{"formula": "Fe2Ni3", "sg": "R-3m", "xc": "PBE", "remark": "doubtful: it includes the strain energy of another functional's geometry", "enthalpy of formation [eV per atom]": 0.0}
{"formula": "Mg2HgSeTe2", "sg": "I-4m2", "xc": "PBEsol+D3", "V/N [Å³/atom]": 31}
{"formula": "BaSrHfZrO6", "sg": "Pmmm", "case": "+2.25% shear strain between [001] and [010]", "xc": "PBE", "remark": "doubtful: the cells may differ in a second way, such as a distortion that only some of them made, so their differences needn't come from the stated change", "harmonic mean of the directional hole effective masses [m0]": 1.190}
{"formula": "MnPt2Ni9", "sg": "P4/mmm", "xc": "PET-OMat-S (machine-learned potential)", "C44 [GPa]": 117.5}